Q: What does PBE give for GeS3SeSn in No. 1 (remark: doubtful)?
A: The reciprocal of the direction-averaged inverse hole effective mass is 1.034 m0.

Task: estimate the r2SCAN result for Li2NbO6Ta in No. 148 (at 2.5 GPa).
Answer: reciprocal of the direction-averaged inverse hole effective mass 1.790 m0